* KCaAs (space group P4/nmm): WC mean electron effective mass 0.23 m_e
* BiSAt (space group P21/m): r²SCAN+D3(BJ) mean electron effective mass 0.25 m_e
* CsAcO2 (space group No. 194): DFT (r2SCAN) mean electron effective mass 0.57 m_e
* MgHgZnS3 (space group No. 25): DFT (PBEsol) mean electron effective mass 0.15 m_e
* ScGaAl2N4 (space group No. 160): DFT (r2SCAN) mean electron effective mass 1.94 m_e
* CaTaVO6 (space group No. 8): DFT (r2SCAN) (remark: doubtful) mean electron effective mass 2.77 m_e
* Na2MgSnSe4 (space group I-4): r²SCAN+D3(BJ)-ATM mean electron effective mass 0.31 m_e
* K3RbLi2Bi2 (space group No. 6): HISS mean electron effective mass 0.15 m_e
* ZnHfN2 (space group No. 141): DFT (PBEsol) mean electron effective mass 0.39 m_e
* MgSc2HfO6 (space group R3): r²SCAN+rVV10 (remark: doubtful) mean electron effective mass 2.21 m_e
* Mg5SeTe4 (space group I-4m2): DFT (r2SCAN) mean electron effective mass 0.24 m_e
* Cs2SeF2Br2Cl2 (space group No. 69): DFT (LDA) mean electron effective mass 0.47 m_e